* orthorhombic Ag3AsSe4 [Pmn2_1, no. 31], Ag-site Pd (Pd_Ag): the study of a defect in HSE06 (with r2SCAN+rVV10's lattice and size correction) defect's donor level by HSE06, below the conduction-band bottom 0.80 eV, defect's acceptor level by HSE06, above the valence-band top 0.95 eV, defect's deepest level by HSE06, from the nearer band edge 0.25 eV
* tetragonal BST50 (BaSrTi2O6) [I4mm, no. 107], Ti-site Ca (Ca_Ti): the study of a defect in HSE06 (with r2SCAN's lattice and size correction) defect's donor level by HSE06, below the conduction-band bottom 3.04 eV, defect's acceptor level by HSE06, above the valence-band top 0.34 eV, defect's deepest level by HSE06, from the nearer band edge 0.38 eV
* Ba2Y2O5 [C2/m], Mn on Y's site: the study of a defect in HSE06 (with r2SCAN's lattice and size correction) defect's donor level by HSE06, below the conduction-band bottom 3.13 eV, defect's acceptor level by HSE06, above the valence-band top 2.02 eV
* cubic O8Ti3Zn2, N at an interstitial site (N_i): the study of a defect in HSE06 (with r2SCAN's lattice and size correction) defect's donor level by HSE06, below the conduction-band bottom 1.95 eV, defect's acceptor level by HSE06, above the valence-band top 2.80 eV, defect's deepest level by HSE06, from the nearer band edge 2.15 eV
* hexagonal molybdenum disulphide (MoS2) [P6_3/mmc, no. 194], Mo-site Tc (Tc_Mo): the study of a defect in HSE06 (with r2SCAN+rVV10's lattice and size correction) defect's donor level by HSE06, below the conduction-band bottom 0.70 eV, defect's acceptor level by HSE06, above the valence-band top 1.39 eV, defect's deepest level by HSE06, from the nearer band edge 0.70 eV
* BaGe4O9 [P321], Ga on Ge's site: the study of a defect in HSE06 (with r2SCAN's lattice and size correction) defect's donor level by HSE06, below the conduction-band bottom 3.76 eV, defect's acceptor level by HSE06, above the valence-band top 1.48 eV, defect's deepest level by HSE06, from the nearer band edge 1.48 eV
* WZ indium phosphide, Zn at an interstitial site (Zn_i): the study of a defect in HSE06 (with r2SCAN+rVV10's lattice and size correction) defect's donor level by HSE06, below the conduction-band bottom 0.36 eV, defect's deepest level by HSE06, from the nearer band edge 0.68 eV
* fergusonite yttrium niobate [C2/c, no. 15], Nb-site W (W_Nb): the study of a defect in HSE06 (with r2SCAN's lattice and size correction) defect's donor level by HSE06, below the conduction-band bottom 1.47 eV, defect's acceptor level by HSE06, above the valence-band top 4.65 eV, defect's deepest level by HSE06, from the nearer band edge 1.47 eV
* rhombohedral CdHgSTe [R3m, no. 160], Cd-site Sb (Sb_Cd): a hydrogen-like model (on r2SCAN+rVV10's band mass) (remark: a hydrogen-like estimate) defect's donor level by HSE06, below the conduction-band bottom 0.01 eV, defect's deepest level by HSE06, from the nearer band edge 0.01 eV
* Ba4ZrO6 [R-3c], V on Zr's site: the study of a defect in HSE06 (with r2SCAN's lattice and size correction) defect's donor level by HSE06, below the conduction-band bottom 2.54 eV, defect's acceptor level by HSE06, above the valence-band top 2.78 eV, defect's deepest level by HSE06, from the nearer band edge 2.04 eV
* orthorhombic barium indate, In-site As (As_In): the study of a defect in HSE06 (with r2SCAN's lattice and size correction) defect's donor level by HSE06, below the conduction-band bottom 0.35 eV, defect's deepest level by HSE06, from the nearer band edge 0.35 eV
* Sm2As4O9 [P-1], Cl on O's site: the study of a defect in HSE06 (with r2SCAN's lattice and size correction) (remark: 4f levels left out) defect's donor level by HSE06, below the conduction-band bottom 2.21 eV, defect's acceptor level by HSE06, above the valence-band top 2.28 eV, defect's deepest level by HSE06, from the nearer band edge 2.21 eV
* 2H-silicon carbide, Si-site As (As_Si): a hydrogen-like model (on r2SCAN's band mass) (remark: a hydrogen-like estimate) defect's donor level by HSE06, below the conduction-band bottom 0.05 eV, defect's deepest level by HSE06, from the nearer band edge 0.05 eV
* cubic YSc3O6 [#206], manganese on the yttrium site: the study of a defect in HSE06 (with r2SCAN's lattice and size correction) defect's donor level by HSE06, below the conduction-band bottom 3.41 eV, defect's acceptor level by HSE06, above the valence-band top 2.84 eV
* orthorhombic O5Sc2Ti [Cmc2_1, no. 36], Ti self-interstitial (Ti_i): the study of a defect in HSE06 (with r2SCAN's lattice and size correction) defect's donor level by HSE06, below the conduction-band bottom 0.87 eV, defect's deepest level by HSE06, from the nearer band edge 2.33 eV
* Sc4Ti3O12 [P-1], interstitial Zn: the study of a defect in HSE06 (with r2SCAN's lattice and size correction) defect's donor level by HSE06, below the conduction-band bottom 0.34 eV, defect's deepest level by HSE06, from the nearer band edge 1.13 eV
* 2H-WS2 [P63/mmc], interstitial Al: a hydrogen-like model (on r2SCAN+rVV10's band mass) (remark: a hydrogen-like estimate) defect's donor level by HSE06, below the conduction-band bottom 0.08 eV
* monoclinic AlN3SiSr [P2_1, no. 4], N vacancy (V_N): the study of a defect in HSE06 (on r2SCAN's structures) defect's donor level by HSE06, below the conduction-band bottom 1.39 eV, defect's acceptor level by HSE06, above the valence-band top 3.57 eV, defect's deepest level by HSE06, from the nearer band edge 1.39 eV
* trigonal MgSSeZn [P3m1, no. 156], Mg-site Mo (Mo_Mg): the study of a defect in HSE06 (with r2SCAN's lattice and size correction) defect's donor level by HSE06, below the conduction-band bottom 0.98 eV, defect's acceptor level by HSE06, above the valence-band top 2.16 eV, defect's deepest level by HSE06, from the nearer band edge 0.98 eV
* triclinic HfO8Zr3 [P1, no. 1], Zr-site Se (Se_Zr): the study of a defect in HSE06 (on r2SCAN's structures) defect's donor level by HSE06, below the conduction-band bottom 4.17 eV, defect's acceptor level by HSE06, above the valence-band top 3.55 eV, defect's deepest level by HSE06, from the nearer band edge 1.99 eV
* tetragonal Ga2MgN4Si [I-42m, no. 121], Si-site Na (Na_Si): the study of a defect in HSE06 (with r2SCAN's lattice and size correction) defect's donor level by HSE06, below the conduction-band bottom 3.36 eV, defect's acceptor level by HSE06, above the valence-band top 1.80 eV, defect's deepest level by HSE06, from the nearer band edge 1.80 eV
* scheelite-type scandium vanadate, Sc vacancy (Vac_Sc): the study of a defect in HSE06 (with r2SCAN's lattice and size correction) defect's donor level by HSE06, below the conduction-band bottom 2.78 eV, defect's acceptor level by HSE06, above the valence-band top 1.32 eV, defect's deepest level by HSE06, from the nearer band edge 1.49 eV
* monoclinic N6Sc5Y [C2/m, no. 12], Y-site Zr (Zr_Y): a hydrogen-like model (on r2SCAN's band mass) (remark: a hydrogen-like estimate) defect's donor level by HSE06, below the conduction-band bottom 0.00 eV, defect's deepest level by HSE06, from the nearer band edge 0.00 eV
* rhombohedral Bi4Se3Te3 [R3m, no. 160], Se-site Br (Br_Se): a hydrogen-like model (on r2SCAN+rVV10's band mass) (remark: a hydrogen-like estimate) defect's donor level by HSE06, below the conduction-band bottom 0.00 eV, defect's deepest level by HSE06, from the nearer band edge 0.00 eV